Pd$_{2}$Au$_{3}$In in Fddd, orthorhombic; r²SCAN; electron occupation of the 5p subshell per indium atom: 2.2; barycentre of the filled part of the In 5p band referenced to the Fermi energy: -4.00 eV
Sr2RhRuO8 in P1; r²SCAN; mean net atomic charge of Sr from Bader analysis: 1.67 e; mean net atomic charge of Rh from Bader analysis: 1.76 e; mean net atomic charge of Ru from Bader analysis: 2.36 e; mean net atomic charge of O from Bader analysis: -0.93 e